Calculated properties

Ti5Si3 (space group P6_3/mcm), interstitial O (O_{i}) diffusion, highest TS for [001] diffusion, O–Ti coordination number 3 by DFT (r2SCAN) → lower O vibrational frequency ħω normal to the jump path in a rigid host lattice 64 meV, upper local-mode energy ħω_⊥ of oxygen transverse to the path (frozen host) 64 meV
Ni3Si (space group Pm-3m), one O atom captured by the Ni monovacancy, O with 1 Si and 2 Ni neighbors by DFT (r2SCAN) → lowest of the three local vibrational mode energies of O (host atoms fixed) 35 meV, O LVM energy (middle of 3 modes, fixed host) 48 meV, energy of the highest of the three local vibrational modes of O in a frozen host lattice 71 meV
TiSi2 (space group Fddd), one O atom captured by the Ti monovacancy, nearest neighbors of O: 2 Si by DFT (r2SCAN) → lowest of the three local vibrational mode energies of O (host atoms fixed) 22 meV, O LVM energy (middle of 3 modes, fixed host) 56 meV, energy of the highest of the three local vibrational modes of O in a frozen host lattice 76 meV
Ta (space group Im-3m), O at an interstitial site, most stable position, O coordination: 6 Ta by DFT (r2SCAN) → lowest of the three local vibrational mode energies of O (host atoms fixed) 41 meV, O LVM energy (middle of 3 modes, fixed host) 41 meV, energy of the highest of the three local vibrational modes of O in a frozen host lattice 84 meV